DFT results

RPBE-D3//r²SCAN+rVV10 run on AlMe2Cl adsorbed on Si0.5Ge0.5(100)-(2×1), with one H on each dimer atom, coverage 0.82 per nm², intact (remark: not checked against measurements; one random arrangement of the alloy) finished: E(adsorbate/surface) − E(surface) − ½E([AlMe2Cl]2) = 0.00 eV
ωB97X-D3(BJ) run on gaseous SiH2BrSiBr3 finished: permanent electric dipole moment (μ) = 1.17 D
DFT-r2SCAN run on amorphous In-Zn-O with In:Zn = 2:1, O atom (of a hydroxyl; neighbours In at 2.17 Å (which has 5 O), In at 2.19 Å (6 O); H at 0.991 Å; 0.99 Å from the defect) at interstitial H (charge +1; as a hydroxyl; nearest metals In at 2.4 Å, In at 2.7 Å, In at 2.8 Å, In at 2.9 Å and In at 3.3 Å) (remark: such values missed their lab check; a learned potential made the glass; the sign means little, as η is near 1) finished: ¹⁷O quadrupole coupling C_Q (eQV_zz/h) = -5.22 MHz, EFG asymmetry parameter η = 0.98
r²SCAN on r²SCAN+rVV10 geometries run on Sr_Zn at the 180° (213̄0) domain wall in wurtzite ZnO, an IDB* with a kink every 2½ cells, whose step moves those kinks, charge 0, one defect per 89 Å² of wall (remark: not checked against measurements) finished: E_bind (defect–wall, positive when attractive) = 0.122 eV, magnitude of the defect energy difference between the two domains = 0.000 eV
r²SCAN+rVV10 run on hydroxylated α-Al₂O₃(0001) surface (15.3 bridging OH nm⁻²), reaction O-H* + Hf(MeCp)2Me(OMe) → O-Hf(MeCp)2(OMe)* + CH4 (first ligand exchange), 1.37 nm² cell finished: q_B(reacting H, TS) = 0.42 e, q_B(reacting Hf, TS) = 2.39 e, q_B(reacting C, TS) = -0.41 e
LAK ΔSCF on r²SCAN geometries run on amorphous phase of In-Ga-Zn-O with 1:3:6 cation stoichiometry, O atom (neighbours Ga at 1.84 Å (which has 4 O), Ga at 1.90 Å (4 O), Zn at 2.12 Å (4 O)), defect-free, quenched sample 2 (remark: not checked against measurements; a learned potential made the glass) finished: O 1s core-level binding energy shift relative to the O average in the defect-free film = 0.38 eV
scalar-relativistic PBE0 run on isolated neutral Zn–Nb atom pair, lowest electronic state found, head-on collision, by centre-of-mass energy (remark: not checked against measurements) finished: minimum approach distance at an energy of 1 eV = 2.090 Å, minimum approach distance at an energy of 3 eV = 1.897 Å, minimum approach distance at an energy of 10 eV = 1.623 Å, minimum approach distance at an energy of 30 eV = 1.348 Å, minimum approach distance at an energy of 100 eV = 1.061 Å, minimum approach distance at an energy of 300 eV = 0.822 Å
HISS run on interfacial Si vacancy (V_Si) at SiO₂/Si(001), model 3, 3.3 Å into the Si from interface 2, at a site bonded to 4 Si (remark: one site in one model; a nearby site is lower; a lower state of another sort isn't counted; the defect moves or rebonds away from this site; includes a wider rearrangement of the stack; the same calculation in HSE06 missed its lab check) finished: spacing of the (q/q−1) and (q+1/q) charge transition levels, U_eff = ε(q/q−1) − ε(q+1/q), at q = -1 = -0.52 eV
r²SCAN+rVV10 run on Ru(0001), with a quarter layer of O in hcp hollows (2×2), after adsorbing 4.0 Cl per nm², 1.01 nm² cell (remark: a rebuilt layer, which a real surface needn't reach) finished: average Bader charge on added Cl atoms coordinated to 3 Ru = -0.44 e, mean Cl-Ru bond length for added Cl bonded to 3 Ru = 2.493 Å
HSE06 (partly with r²SCAN force constants) + T-matrix and Boltzmann transport run on m-HfO₂, Be_Hf defect, charge -2, Be relaxed off the site, like an interstitial beside a vacancy, no free-carrier scattering, 1e20 defects/cm³ (remark: the same calculation in r2SCAN missed its lab check on dopants that give free carriers; the defect's scattering is probably a little low; the host's anharmonic force constants fit less well than usual) finished: mode-averaged phonon-defect scattering rate at 1.5 THz with only the interatomic force constants (IFCs) perturbed = 21 ns⁻¹, mode-averaged phonon-defect scattering rate at 2 THz with only the interatomic force constants (IFCs) perturbed = 130 ns⁻¹, mode-averaged phonon-defect scattering rate at 3 THz with only the interatomic force constants (IFCs) perturbed = 93 ns⁻¹, mode-averaged phonon-defect scattering rate at 4 THz with only the interatomic force constants (IFCs) perturbed = 80 ns⁻¹, mode-averaged phonon-defect scattering rate at 6 THz with only the interatomic force constants (IFCs) perturbed = 94 ns⁻¹, mode-averaged phonon-defect scattering rate at 8 THz with only the interatomic force constants (IFCs) perturbed = 99 ns⁻¹
DFT-r2SCAN run on polar orthorhombic (Pca21) Hf0.5Zr0.5O2 with In on 6.25% of the cation sites and Ta on 6.25% of the cation sites, stress-free, one quasi-random Hf14Zr14In2Ta2O64 cell, single domain, axis 1 the long one and 3 along the polarization as counted from fluorite (remark: not checked against measurements) finished: piezoelectric coefficient d33 = -1.8 pm/V, piezoelectric coefficient d31 = -5.4 pm/V, piezoelectric coefficient d32 = -1.8 pm/V, piezoelectric coefficient d15 = -4.1 pm/V, piezoelectric coefficient d24 = 7.4 pm/V, substrate-clamped piezoelectric response d33,f along c = -3.76 pm/V
r²SCAN+rVV10 run on Zn single atom on pristine 1H-phase MoSe₂ monolayer, free-standing, where it lands (remark: this method missed its lab check) finished: out-of-plane distance from the centre plane of the sheet = 4.37 Å
HSE06 on r²SCAN geometries run on amorphous In-Ga-Zn oxide (In:Ga:Zn = 1:3:2), O atom (bonded to 2 Ga and 1 Zn at 1.82 to 2.04 Å), defect-free, quenched sample 2 (remark: such values missed their lab check; a learned potential made the glass) finished: ¹⁷O quadrupole coupling C_Q (eQV_zz/h) = 6.15 MHz
optB88-vdW//rev-vdW-DF2 run on bond scission of adsorbed CH₂CHCCH₂ that gives CH₂CHCCH* and H* on molybdenum (110) (remark: not checked against measurements) finished: reaction energy relative to isolated adsorbed species, without coadsorbate interactions = -0.67 eV
harmonic transition-state theory on rev-vdW-DF2 run on dissociation of adsorbed CNH into CN* and H* on Si-terminated Mo₅Si₃(110) (remark: this method missed its lab check on barriers) finished: log10 of the forward rate constant in s⁻¹ at 200 °C = 6.6, log10 of the forward rate constant in s⁻¹ at 300 °C = 7.7, log10 of the forward rate constant in s⁻¹ at 400 °C = 8.5, log10 of the reverse reaction rate per site in s⁻¹ at unit coverages and 300 °C = 3.1
rev-vdW-DF2 run on N on Se's site beside a vacancy of Se across the layer in free-standing monolayer 2H-MoSe2 finished: most stable charge state for E_F at midgap = 0.00 e
r²SCAN ΔSCF on r²SCAN+rVV10 geometries run on bare (010) surface of NiSi (space group Pnma, b < a and b < c), surface Ni atom (bonded to 4 Si, and to S of the adsorbate; level with the adsorbate-free surface's top heavy atom) beside adsorbed atomic S, coverage 0.89 per nm² (remark: its lab check passed, but had no case like this; the thin slab distorts; the surface is metastable, as it has a lower form; a bond of the surface opens) finished: Ni 2p3/2 BE shift from the substrate signal = -0.74 eV, initial-state contribution to the substrate-referenced nickel 2p3/2 binding-energy shift = -0.70 eV, final-state component of the Ni 2p3/2 CLS (referenced to the substrate line) = -0.04 eV
harmonic transition-state theory on rev-vdW-DF2 run on the reaction CH3CH2CH2C* → CH3CH2CHC* + H* on Ir(211) (remark: this method missed its lab check on barriers) finished: log10 of the forward rate constant in s⁻¹ at 200 °C = 9.2, log10 of the forward rate constant in s⁻¹ at 300 °C = 9.9, log10 of the forward rate constant in s⁻¹ at 400 °C = 10.4, log10 of the reverse reaction rate per site in s⁻¹ at unit coverages and 300 °C = 6.0
ωB97M-V/SMD//B3LYP-D4 run on second intermediate in the aqueous cleavage of the Si-Si bond of SiH(OH)-Si on an edge of a ten-atom cage cut from silicon and capped with H, as on a (100) face (a cluster model of silicon) by HF, 3 further explicit waters, etchant at 1 mol/L, associative path; at this point: with the bond broken and a new group on the center finished: IAO charge on the central Si atom = 1.30 e, IAO charge q(Si) of the leaving atom = -0.38 e, Wiberg index of the Si–F bond just formed = 0.60
r²SCAN+rVV10 + spin-orbit coupling run on Au on Pt's site beside a vacancy of Se in free-standing monolayer 1T-PtSe2 (remark: an unsure charge correction; such values missed their lab check) finished: (2+/+) defect level above the top of the valence band = -0.94 eV, (2+/+) defect level below the bottom of the conduction band = 2.34 eV, vacuum-aligned ε(+2/+1) = -6.70 eV
DFT-r2SCAN run on amorphous phase of In-Ga-Zn-O with 1:1:2 cation stoichiometry, O atom (bonded to 1 Ga and 2 Zn; 3.14 Å from the defect) at interstitial H (charge +1; as a hydroxyl; nearest metals Zn at 2.5 Å, Zn at 2.6 Å, Zn at 2.6 Å, Zn at 2.9 Å and Zn at 3.0 Å) (remark: not checked against measurements; a learned potential made the glass; includes a lasting rearrangement of the glass; without the cell's charged background, about 0.2 eV higher per unit of positive charge; with the core hole its sign may differ) finished: O 1s XPS binding energy shift (initial-state approximation) referenced to the mean of all O sites in the defect-free film = -0.48 eV, initial-state ΔBE(O 1s) vs. the same atom without the defect = 0.02 eV
a collision-limit estimate on ωB97M(2)//PBE0-D3(BJ) run on gas-phase reaction Al(NEtMe)3 → Al(NEtMe)2 + NEtMe (remark: not checked against measurements) finished: log₁₀ of the upper-bound high-pressure-limit rate coefficient in s⁻¹ at 200 °C = -22.2, log₁₀ of the upper-bound high-pressure-limit rate coefficient in s⁻¹ at 300 °C = -14.7, log₁₀ of the upper-bound high-pressure-limit rate coefficient in s⁻¹ at 400 °C = -9.5
DFT-HSE06 run on tetragonal (P42/nmc) Hf0.5Zr0.5O2 with Ce on 12.5% of the cation sites, stress-free, one quasi-random Hf14Zr14Ce4O64 cell (remark: not checked against measurements) finished: min(a_pc, b_pc, c_pc) = 5.108 Å, intermediate axis length of the pseudocubic unit cell = 5.111 Å, maximum pseudocubic lattice parameter = 5.229 Å
ωB97M-V//ωB97X-D3(BJ) run on gas-phase dissociative ionization e⁻ + PH2(OtBu) → PH2⁺ + OtBu + 2 e⁻ (remark: not checked against measurements) finished: thermochemical threshold at 0 K = 13.07 eV
scalar-relativistic MP2 run on isolated neutral Ti–Y atom pair, lowest electronic state found, relative to the separate atoms (remark: not checked against measurements; less sure, as one determinant describes the pair poorly) finished: E_int at R = 1.8 Å = 1.281 eV, E_int at R = 2 Å = 1.061 eV, E_int at R = 2.2 Å = -0.558 eV
scalar-relativistic ωB97M-V run on an isolated pair of neutral Mo and Ta atoms, lowest electronic state found, head-on collision, by centre-of-mass energy (remark: not checked against measurements; lacks spin-orbit coupling, which matters here) finished: minimum approach distance at an energy of 1 eV = 1.706 Å, minimum approach distance at an energy of 3 eV = 1.643 Å, minimum approach distance at an energy of 10 eV = 1.519 Å, minimum approach distance at an energy of 30 eV = 1.360 Å, minimum approach distance at an energy of 100 eV = 1.144 Å
PBEsol ΔSCF on r²SCAN+rVV10 geometries run on adsorbate-free CoSi₂(111) cut to expose an intact Si-Co-Si sandwich layer, Ta atom (in C8H24N4Ta; bonded to 4 N, and to Co and Si of the surface) of reacted Ta(NMe2)5 (split into C8H24N4Ta (on Co and Si) and C2H6N (on Si)), coverage 0.91 per nm² (remark: its lab check passed, but had no case like this; its calibration, in a metal, may not carry over; other products may be lower; less sure for a transition metal in a compound) finished: binding energy of the Ta 4f7/2 photoemission line (zero at the Fermi level, calibrated using one measured line) = 23.88 eV
rev-vdW-DF2//r²SCAN+rVV10 run on adsorbate-free β-Ga₂O₃(010), ligand transfer O* + NbF5 → O-NbF4* + F*, which hands F to a top Ga atom (originally bonded to 3 O), 1.37 nm² cell (remark: not checked against measurements; the surface is metastable, as it has a lower form) finished: E(product) − E(separated reactants) = -3.72 eV
DFT-r2SCAN run on amorphous InGaZnO4 of low density (4.75 g/cm³), 13 non-hydroxyl O atoms (those within 4 Å of the defect) at interstitial H (charge -1; as a hydroxyl; nearest metals Ga at 2.5 Å, Zn at 2.5 Å, Ga at 2.9 Å, Zn at 2.9 Å and Zn at 3.2 Å) (remark: not checked against measurements; a learned potential made the glass; metals trap two of the electrons, and in HSE06 such forms are almost never as stable as charge +1; includes a lasting rearrangement of the glass; without the cell's charged background, about 0.2 eV higher per unit of positive charge) finished: mean O 1s binding energy shift in the initial-state approximation, relative to the same atoms without the defect = -0.12 eV
rev-vdW-DF2 run on CH₃CH₂C(O)CHCHC on Rh(211) finished: net Bader charge of the adsorbate = -0.71 e, ΔΦ upon adsorption (1 adsorbate per 1.07 nm²) = -0.48 eV, maximum harmonic vibrational wavenumber of the adsorbate = 3068 cm⁻¹
r²SCAN+rVV10//rev-vdW-DF2 run on surface reaction Al(CH₃)₂(ads) + RhF₆(ads) → Al(CH₃)₂F(ads) + RhF₅(ads) on Al/Rh-terminated RhAl(110) (remark: this method puts whole depositions too far uphill) finished: reaction energy relative to isolated adsorbed species, without coadsorbate interactions = -4.37 eV
HSE06+rVV10 on r²SCAN+rVV10 geometries run on one Pb atom on free-standing monolayer h-BN with a Stone-Wales defect, where it lands from above, in a periodic sheet of 72 atoms (remark: the atom heals the defect) finished: highest occupied level relative to vacuum on the atom side = -5.32 eV, energy of the lowest unoccupied state referenced to the atom-side vacuum level = -2.37 eV